Simulation summary

compound & space group & system & experiment & theory & remark & result \\
\hline
InGaAlP3 & P3m1 & Cd substituting for In, 1 in 4 & - & PBE & doubtful: the moment doesn't fit the electron count, so bands are partly filled on this k-mesh & calculated widest band gap in the vicinity of the Fermi level 1.014 eV; calculated electronic gap between occupied and empty levels 0.000 eV \\
trigonal TiWN (titanium tungsten nitride) & P3m1 & (11$\bar{2}$0) face, 7.5 Å film & - & revPBE & - & DOS within ~0.2 eV of E$_F$ 0.658 states/eV per atom \\
rhombohedral Ga$_3$Ge$_2$ (gallium germanide) & R$\bar{3}$m & (10$\bar{1}$1) face, 10.5 Å film & - & r2SCAN & doubtful: it includes the strain energy of another functional's geometry & γ$_{surf}$ 0.11 J/m² \\
fluorite-type CoSi2 & Fm-3m & (111) surface, 12.2 Å film & CoSi2 (Fm-3m): work function = 4.4 eV & PBE & - & WF 5.03 eV \\
monoclinic lead metagermanate & C2/m & (001) face, 20.1 Å film & - & r2SCAN+rVV10 & - & ionization energy 5.54 eV \\
metallic silver & - & (001) face, 8.1 Å film & Ag (Fm-3m): mean surface energy = 1.14 J/m² & LDA (VWN) & doubtful: it includes the strain energy of another functional's geometry & γ$_{surf}$ 1.30 J/m² \\
intermetallic LiZn & - & (111) thin film, about 11 Å thick, with Cd for the outermost Li & - & LDA (VWN) & - & DOS within ~0.2 eV of E$_F$ 0.375 states/eV per atom \\
W$_2$Mo$_2$Te$_5$Se$_3$ & - & 2D slab & - & PBE & doubtful: it includes the strain energy of another functional's geometry & E$_f$ -0.29 eV per atom \\